Within RPBE+D4, Cl substituting for Al at the coincidence interface of Al-terminated θ-CuAl2(001) with two sheets of graphene (one solute atom per 1.08 nm², matched at 3:20 surface cells, rotated by 15°, graphene strained by 3.5% and -0.4%) (remark: the same calculation in r2SCAN missed its lab check; an idealized interface, with no sites tried inside the graphene) is found to have a Rice-Wang change in the work of separation per solute atom (negative if embrittling) (solute on the CuAl2 fracture surface) of -0.80 eV.
Within DFT (PBEsol), interfacial Co at coincident Cu(111)/3C-SiC(-1-1-1) (C-terminated) (one solute atom per 0.72 nm², matched at 13:9 surface cells, rotated by 13.9°, SiC strained by -1.4% and -1.4%) (remark: the same calculation in r2SCAN missed its lab check; an idealized interface, with no sites tried inside the SiC; includes a transfer of charge that parted faces wouldn't have) is found to have a Rice-Wang change in the work of separation per solute atom (negative if embrittling) (solute on the SiC fracture surface) of -0.37 eV.
Within RPBE, S substituting for Co at the Σ5 (310)[001] symmetric tilt grain boundary in fluorite CoSi2 (one solute atom per 0.89 nm²) (remark: not checked against measurements; a lower, rearranged form isn't counted; the host has moments that may be an artifact; the fracture surfaces are metastable) is found to have a Rice-Wang change in the work of separation per solute atom (negative if embrittling) (solute left where the cleavage finds it) of -2.98 eV.
Within DFT (r2SCAN), P replacing Si at the (011) twin boundary in C54-phase TiSi2 (one solute atom per 1.13 nm², with a the shortest axis and c the longest) (remark: not checked against measurements; the fracture surfaces are metastable) is found to have a Rice-Wang change in the work of separation per solute atom (negative if embrittling) (solute at its most stable site on either fracture surface) of -0.52 eV, a change in the work of separation per area (solute at its most stable site on either fracture surface) of -0.07 J/m² and a free-surface segregation energy from a substitutional site in bulk TiSi2 (negative if bound) (solute at its most stable site on either fracture surface) of -0.49 eV.
Cu at the coincidence interface of Rh(111) with β-Si3N4(0001) (one solute atom per 1.56 nm², matched at 25:3 surface cells, rotated by 30°, Si3N4 strained by 2% and 2%) was studied in DFT (PBEsol) (remark: the same calculation in r2SCAN missed its lab check; an idealized interface, with no sites tried inside the Si3N4; includes a transfer of charge that parted faces wouldn't have), where its Rice-Wang change in the work of separation per solute atom (negative if embrittling) (solute on the Si3N4 fracture surface) equals 0.75 eV.
Within DFT (PBEsol), Si substituting for Ir at the metastable form of the coincidence interface of IrAl(110) with O-terminated α-quartz SiO2(0001) (one solute atom per 1.27 nm², matched at 10:6 surface cells, rotated by 0°, SiO2 strained by 1.4% and -0.6%) (remark: the same calculation in r2SCAN missed its lab check; an idealized interface, with no sites tried inside the SiO2; the partner has distorted; the clean interface may be only metastable; the fracture surfaces are metastable; the conductor would break within itself first; the bare oxygen-rich face may have a lower form) is found to have a Rice-Wang change in the work of separation per solute atom (negative if embrittling) (solute on the IrAl fracture surface) of 0.39 eV.
W at the [1-210](10-13) STGB in hcp Ru (tilt axis [1-210], boundary plane (10-13)) (one solute atom per 0.67 nm²) was studied in RPBE (remark: only its sign in r2SCAN was checked against measurements), where its Rice-Wang change in the work of separation per solute atom (negative if embrittling) (solute at its most stable site on either fracture surface) equals 0.02 eV.
Ti→Ru substitution (Ti in place of Ru) at the Σ3 (112)[1-10] symmetric tilt GB in CsCl-structure RuAl (one solute atom per 0.87 nm²) was studied in DFT (r2SCAN) (remark: not checked against measurements; the host has moments that may be an artifact), where its Rice-Wang change in the work of separation per solute atom (negative if embrittling) (solute at its most stable site on either fracture surface) equals -1.39 eV, its change in the work of separation per area (solute at its most stable site on either fracture surface) equals -0.26 J/m² and its free-surface segregation energy from a substitutional site in bulk RuAl (negative if bound) (solute at its most stable site on either fracture surface) equals -2.21 eV.